Computed values

NH₂- and NH-containing a-Si₃N₄ in a rearranged atomic configuration, one impact of a neutral 25 eV Ar atom, incident along the normal, aimed at a point 0.1 Å from the highest Si atom, on a line that passes 0.60 Å from H 0.7 Å above the top and 0.66 Å from N at the top, slab at 0 K, depths below the host's highest atom, negative above it by r²SCAN molecular dynamics (remark: the total energy wasn't well conserved; one trajectory, not a mean; a learned potential made the glass) => PE gain (t = 1.2 fs) -0.01 eV, PE gain (t = 7.1 fs) 0.08 eV, PE gain (t = 13 fs) 1.02 eV, PE gain (t = 19 fs) 4.43 eV, PE gain (t = 24.1 fs) 7.67 eV, PE gain (t = 26.5 fs) 7.65 eV
O₂ surface species on a NbSi₂(101̄2) slab with silicon termination by r²SCAN+rVV10//rev-vdW-DF2 (remark: the same calculation in rev-vdW-DF2 missed its lab check; some starts fell apart, so it may be short-lived) => surface binding energy of the adsorbate, E_b (negative if bound) -2.63 eV, formation energy referenced to gas-phase H₂O and H₂ 2.34 eV
hydroxylated monoclinic ZrO2(-111), with 4.5 bridging OH per nm², MoO2Cl2 adsorbed on a full inhibitor layer of aniline (bound by aniline + OH* → C6H6N* + H2O; 2.3 per nm²), less one molecule per cell,, 1.33 nm² cell by transition-state theory on HSE06-D3(BJ)//r²SCAN+rVV10 (remark: not checked against measurements; with estimated vibrations) => Arrhenius activation energy E_a,des for desorption of the intact molecule, T = 400 °C 2.24 eV, common logarithm of k_des in s⁻¹ for the molecularly adsorbed species leaving intact at 250 °C -3.0, common logarithm of k_des in s⁻¹ for the molecularly adsorbed species leaving intact at 400 °C 1.9, common logarithm of k_des in s⁻¹ for the molecularly adsorbed species leaving intact at 550 °C 4.9
V_O + F near the interface of a-HfO₂ on a-InGaZnO₄, 1.0 Å into the a-InGaZnO₄ from interface 1 by r²SCAN (remark: one site in one model; includes a wider rearrangement of the stack; not checked against measurements) => E_bind of F (isolated-atom reference, positive = stable against loss of the atom), same charge +1 with and without the atom 6.50 eV
unsupported 12-cation-layer (101) slab cleaved from ferroelectric o-Hf₀.₅Zr₀.₅O₂ (Pca21), polar axis along c, alternating Hf and Zr planes, clean surfaces by r²SCAN+rVV10 (remark: not checked against measurements; it may have no barrier to the lower form; only metastable) => avg. cation Bader charge, cation layer no. 7 from positive polar face 2.67 e, avg. cation Bader charge, cation layer no. 8 from positive polar face 2.67 e, avg. cation Bader charge, cation layer no. 9 from positive polar face 2.67 e, avg. cation Bader charge, cation layer no. 10 from positive polar face 2.68 e, avg. cation Bader charge, cation layer no. 11 from positive polar face 2.65 e, avg. cation Bader charge, cation layer no. 12 from positive polar face 2.59 e
bare Si(100) in the p(2×2) buckled-dimer reconstruction, N atom (in C4H10N; bonded to 2 C, and to Si of the surface) of reacted SiH3(NEt2) (split into SiH3 (on Si) and C4H10N (on Si)), adsorbate coverage of 0.85 per nm² by HSE06 ΔSCF on r²SCAN+rVV10 geometries (remark: not checked against measurements; other products may be lower) => core-level N 1s binding-energy shift (relative to N bonded to 2 C and Si in gaseous SiH3(NEt2)) -1.04 eV
V_O + 2 H near the a-SiO₂/a-InGaZnO₄ interface, 2.2 Å into the a-InGaZnO₄ from interface 1 by HSE (remark: one site in one model; a metastable level; the glass itself may hold the carrier; the passivant doesn't stay bonded at the defect; includes a wider rearrangement of the stack; this method missed its lab check) => defect level (+3/+2) above E_V of a-InGaZnO₄ 1.88 eV
NH₂-functionalized (101) face of α-cristobalite SiO₂ (4.9 groups/nm²), band of the symmetric N-H stretch of weakly hydrogen-bonded NH2 bonded to Si (the higher in wavenumber of 2 such; 4 modes per cell), 1.6 nm² per periodic cell by GGA-PBEsol (remark: not checked against measurements; one of several forms of this termination) => infrared band strength per cell for out-of-plane polarisation 0.8 km/mol